First-principles data

Task: estimate the r2SCAN result for the strontium magnesium cobalt hydride SrMg2CoH8 in P-3m1, No. 164.
Answer: Co–H nearest-neighbor distance 1.56 Å, Mg–H nearest-neighbor distance 1.88 Å and Sr–H nearest-neighbor distance 2.63 Å

Task: estimate the r2SCAN result for intermetallic Na5Sr3 in P4/mmm, No. 123.
Answer: CIE 1976 lightness 94, a* value 0.00, b* value 3 and chroma in the CIE L*a*b* colour space 3

Q: What does r2SCAN give for Y2ScZnC in P4/mmm?
A: The ħω_p (intraband, unscreened) is 2.21 eV, the smallest eigenvalue of the unscreened plasma frequency tensor is 1.57 eV, the energy of the lowest-lying plasmon is 7.57 eV, the absorptance averaged over the solar spectrum in the opaque limit is 54 %, the daylight transmission at 10 nm thickness is 33 % and the width of the hyperbolic frequency range is 0.00 eV.

Q: What does r2SCAN give for Br2Ca3N2Sr in Pm, No. 6?
A: The hole mass along the b-axis is 6.8 m_0, the hole effective mass mh* at 5° from [100] is 16 m_0 and the hole effective mass mh* at 5° from the (001) normal is 30 m_0.